Computed values

Al₃BNP₃ in No. 8, at 6 GPa | PBEsol | lowest optical phonon at the zone centre (negative if imaginary) 84.95 cm⁻¹
Mg₆O₈Ti in No. 225, +0.75% uniaxial strain along [001] | rigid-ion Morse (force field) | lowest optical phonon at the zone centre (negative if imaginary) 154.3 cm⁻¹